Calculated properties

[r²SCAN] rhombohedral scandium aluminate (R3c, rhombohedral): net moment = 0.00 μB/atom
[r2SCAN+rVV10] rhombohedral Ge4Te3Se (R-3m, rhombohedral): net moment = 0.00 μB/atom
[PBEsol] triclinic Bi7Pt10O24 (P1, triclinic): net moment = 0.00 μB/atom
[r²SCAN] rhombohedral GdFeNi2 (R-3m, rhombohedral): net moment = 0.99 μB/atom